Calculated properties

We ran binary-encounter-Bethe (BEB) theory on Hartree-Fock orbitals with an ωB97M-V threshold on gaseous PCl2(NHMe) (name: dichloro(methylamino)phosphine) (remark: not checked against measurements) and found that its total electron-impact ionization cross section at 10 eV is 0.0180 Å², its total electron-impact ionization cross section at 12 eV is 0.414 Å², its total electron-impact ionization cross section at 15 eV is 1.84 Å², its total electron-impact ionization cross section at 20 eV is 5.02 Å², its total electron-impact ionization cross section at 30 eV is 9.59 Å² and its total electron-impact ionization cross section at 50 eV is 13.4 Å².

When a vacancy of Pb paired with a vacancy of O at the head-to-tail 90° domain wall on (101) in tetragonal PbTiO3 (charge 0, defect at (0, 0, 0) and (-0.5, -0.5, 0) of the non-polar parent's cell, one defect per 89 Å² of wall) is calculated with LDA on r²SCAN+rVV10 geometries (remark: not checked against measurements), the Eb to the domain wall (positive if attractive) is 0.231 eV and the abs(E_domain 1 − E_domain 2) of the defect is 0.534 eV.

When the clean TiN(100) surface after uptake of 22.4 F atoms/nm² (0.71 nm² cell) is calculated with r²SCAN+rVV10 (remark: a rebuilt layer, which a real surface needn't reach; the slab may be too thin), the average Bader charge before modification on lifted surface Ti bonded to 1 added F is 1.78 e, the final mean Bader charge on lifted surface Ti with 1 bonds to added F is 2.12 e, the ⟨d(Ti–N)⟩ before modification (unbroken back bonds, lifted surface Ti bound to 1 added F) is 2.123 Å and the mean interatomic distance r(Ti–N) in the modified structure for intact back bonds of outward-displaced surface Ti coordinated by 1 added F is 2.150 Å.

When the recoil ejection of Br from the surface of initially bare Cu(111), then modified (added Br: 6.1 per nm²) (kick along the outward normal to the Br atom, which has 3 Br-Cu bonds to the surface and is outermost, 0.66 nm² cell at 0 K, one trajectory after a recoil of 3.639 eV) is calculated with r²SCAN molecular dynamics, the net potential-energy increase ΔEp after 17.52 fs is 0.53 eV, the net potential-energy increase ΔEp after 38.69 fs is 1.37 eV, the net potential-energy increase ΔEp after 64.34 fs is 2.08 eV, the net potential-energy increase ΔEp after 90.43 fs is 2.53 eV and the net potential-energy increase ΔEp after 126.15 fs is 2.78 eV.

When a missing C atom (V_C) in zincblende silicon carbide (3C polytype, charge +1, spin 1/2, about Cs symmetry) is calculated with r²SCAN on HSE06 geometries, the combined contribution of all carbon atoms to the net spin magnetisation is 0.29 electrons and the combined contribution of all silicon atoms to the net spin magnetisation is 0.71 electrons.

When the (112) APB in cubic RuAl (ruthenium aluminide) (space group Pm-3m, no. 221) (with a shift of 1/2[11-1], after sliding sideways from the ideal structure) is calculated with r²SCAN (remark: this method missed its lab check), the planar fault energy is 942 mJ/m².

We ran GGA-PBEsol on TiO2:Dy (rutile, 2 Dy_Ti + 1 V_O in 8 f.u.) (lowest arrangement found, stress-free, space group Imm2, the ideal rutile cell's axes a ≤ b, single domain at 0 K and fixed strain) (remark: the same calculation in r2SCAN+rVV10 missed its lab check; undoped rutile TiO2 comes out much too soft) and found that its directionally averaged static relative permittivity εr is 36.1, its static dielectric constant ε0 in the a direction is 30.9, its static κ along the b axis is 30.9 and its static relative permittivity along the c axis is 46.6.

We ran optB88-vdW//rev-vdW-DF2 on SiBrI* decomposition to SiI* + Br* on the Si termination of C49-TiSi2(021) in the a < c < b cell setting (remark: not checked against measurements) and found that its reaction energy with each species adsorbed separately is -0.74 eV.

We ran PBE0-D3(BJ)//ωB97X-D3(BJ) on dissociative electron attachment to gas-phase NiOF yielding NiF⁻ + O (remark: not checked against measurements; a ground state's spin is unsure) and found that its thermochemical onset at 0 K is 2.45 eV.

We ran HSE06//r²SCAN+rVV10 on the reaction HCl(g) → HCl(surface, split or whole) on initially clean GaN(10-10) with 2.0 adsorbed HCl molecules per nm² (0.99 nm² cell) (remark: not checked against measurements) and found that its coverage-averaged reaction energy, 0 → this coverage is -3.13 eV and its mean ΔE_rxn from 1.0 nm⁻² up to this coverage is -3.32 eV.

When an In atom (bonded to 5 O; 2.61 Å from the defect) at an O vacancy holding two H (charge +2; as one H on metal and a hydroxyl; the missing O was bonded to 3 In and 1 Ga; nearest metals Ga at 1.7 Å, In at 2.3 Å, In at 2.6 Å, In at 2.9 Å and In at 3.3 Å) in amorphous indium gallium zinc oxide with an atomic ratio of In:Ga:Zn = 3:1:1 is calculated with r²SCAN (remark: not checked against measurements; a learned potential made the glass; without the cell's charged background, about 0.2 eV higher per unit of positive charge; with the core hole its sign may differ), the In 1s BE shift (initial state only) vs. mean In BE of the defect-free film is 0.70 eV and the initial-state contribution to the In 1s binding energy shift, referenced to the same atom with no defect present is 0.45 eV.

When the gas-phase ion-pair formation e⁻ + GaMe(AsH3) → Ga(AsH3)⁺ + CH3⁻ + e⁻ is calculated with r²SCAN-D4//ωB97X-D3(BJ) (remark: not checked against measurements), the thermochemical onset at 0 K is 8.06 eV.

When the Mg + Ag system (two neutral atoms in free space) (lowest electronic state found, relative to the separate atoms) is calculated with scalar-relativistic Hartree-Fock (remark: not checked against measurements), the interaction energy at a separation of 1.8 Å is 3.740 eV, the interaction energy at a separation of 2 Å is 1.651 eV, the interaction energy at a separation of 2.2 Å is 0.616 eV and the interaction energy at a separation of 2.4 Å is 0.118 eV.

When the transfer of one fluorine atom from adsorbed Al(N(CH3)2)F2 to the Al/Ir-terminated IrAl(110) surface leaving adsorbed Al(N(CH3)2)F is calculated with harmonic transition-state theory on rev-vdW-DF2 (remark: this method missed its lab check on barriers), the log10 of the forward rate constant in s⁻¹ at 200 °C is 3.6, the log10 of the forward rate constant in s⁻¹ at 300 °C is 5.3, the log10 of the forward rate constant in s⁻¹ at 400 °C is 6.5, the base-10 logarithm of the per-site reverse rate constant in s⁻¹ at 300 °C and unit coverages is 10.8 and the reactive sticking coefficient at 300 °C (log10) is 0.0.

When the gas-phase reaction [AlI3]2 → 2 AlI3 is calculated with a collision-limit estimate on CCSD(T)//PBE0-D3(BJ) (remark: not checked against measurements), the log10 of the upper-bound first-order rate constant (s⁻¹) in the high-pressure limit at 200 °C is 7.6, the log10 of the upper-bound first-order rate constant (s⁻¹) in the high-pressure limit at 300 °C is 9.7 and the log10 of the upper-bound first-order rate constant (s⁻¹) in the high-pressure limit at 400 °C is 11.1.

We ran rev-vdW-DF2 on the reaction Al(C2H5)* → Al* + C2H5* on Al-terminated θ-CuAl2(001) (remark: this method missed its lab check) and found that its activation energy from the adsorbed reactant is 0.32 eV.